First-principles data

[vdW-DF-C09] Au4Ag5In, (100)-oriented film, approximately 7 Å thick, indexed in the unit cell of the ordered structure (remark: doubtful): N(E) within ~0.2 eV of E_F = 0.220 states/eV per atom
[r2SCAN+rVV10] Mg2SnGeN4 in Pmn2_1, Pb-on-Sn substitution (PbSn), substituted fraction x = 1/4: substitutional energy = 1.90 eV
[r²SCAN] Ti9In3O2 in P-3m1, neutral O vacancy, 28-atom cell: mean radial shift ⟨Δr⟩ of the defect's first neighbours (negative if inward) = -0.084 Å, largest displacement of a host atom = 0.102 Å
[r²SCAN] BaMg2FeH8 in P-3m1, neutral O interstitial defect (O_i), 36 atoms/cell: computed maximum bandgap in the neighbourhood of the Fermi energy = 2.021 eV, computed E_gap (HOMO-LUMO) = 2.021 eV
[r2SCAN+D3(BJ)] Ru2RhAl3 in P4/mmm, (110) surface, 8.4 Å film: workfunction = 4.74 eV
[HISS] CrRh2Te4(001) surface in C2/m, 11.8 Å slab: N(E) within ~0.2 eV of E_F = 0.258 states/eV per atom, spin polarization near the Fermi level = 31.99 %, largest atomic spin magnetic moment = 3.566 Bohr magnetons
[r²SCAN] ScBiSb2Te6 in Cm, neutral Sb monovacancy (VSb) (site 1 of 2), 30 atoms/cell (remark: doubtful): total spin magnetic moment of the cell = 1.027 Bohr magnetons, largest atomic spin magnetic moment = 0.121 Bohr magnetons
[r2SCAN+SOC] BaAs2P in C2/m, Si-on-P substitution (SiP), substituted fraction x = 1/8 (remark: doubtful: it includes the strain energy of another functional's geometry): substitutional energy = 0.97 eV
[rVV10] DySBr in Pmmn, freestanding sheet, 2-layer stack (remark: doubtful: the run may have ended in a false, metastable or unconverged electronic or spin state): computed band gap = 0.00 eV
[LDA] SrHfB2C2 in P-3m1: N(E) within ~0.2 eV of E_F = 0.159 states/eV per atom
[MACE-MPA-0 (machine-learned potential)] Ba4AgGe in C2/c, neutral Ge on the Ag site (GeAg), pure-element reservoirs, 24-atom supercell: formation energy = -0.86 eV
[HSE06] Ca2Pt3CuGa4 in P-4m2, neutral Ga monovacancy (VGa) (site 1 of 3), pure-element reservoirs, 30-atom supercell (remark: doubtful: it includes the strain energy of another functional's geometry): formation energy = 1.72 eV
[PBEsol+D3(BJ)] BiSbTe2Se, neutral Te on the Se site (TeSe) (next to 3 Sb) in a sheet, pure-element reservoirs, 20-atom supercell (remark: doubtful: it includes the strain energy of another functional's geometry): formation energy = 0.17 eV
[r2SCAN+SOC] B2 VRu in Pm-3m, (110) surface, 12.6 Å film: workfunction = 4.64 eV
[r²SCAN] Nb4GaGe in P4/mcc: enthalpy of formation = -0.39 eV/atom
[rev-vdW-DF2] Mg6RhAg(100) surface in I4/mmm, 9.1 Å slab (remark: doubtful: it includes the strain energy of another functional's geometry): surface energy = 0.97 J m⁻²